DFT results

* [WO₂(C₂H₃O₂)₂(OH)(H₂O)]- in aqueous media, distorted octahedral, singlet, ligand bound by 2 carboxyl O; ligand, in any protonation state: acetate: ωB97M-V/SMD//B3LYP-D4 with no outer waters lowest Wiberg bond order from W to the ligand's carboxyl O 0.32, highest Wiberg bond order from W to the ligand's carboxyl O 0.49, lowest Wiberg bond order from W to oxo 1.65, highest Wiberg bond order from W to oxo 1.66, Wiberg bond order from W to hydroxide 0.86, Wiberg bond order from W to water 0.19